First-principles data

diffusion of the Co vacancy along the coincidence interface of B20 CoSi(001) with two sheets of graphene, graphene strained by 0.8% and -3% to fit a 4:15 surface-cell match at 15° rotation by RPBE+D4 (remark: the same calculation in r2SCAN missed its lab check; an idealized interface; not relaxed in its magnetic state; its electronic state is unsure; its dispersion energy is unsure; the saddle's electronic state is unsure; the interface was relaxed in a higher electronic state) -> migration barrier along the easiest direction, referenced to bulk -1.37 eV, migration barrier in the easiest direction minus the bulk's, plus the segregation energy -2.05 eV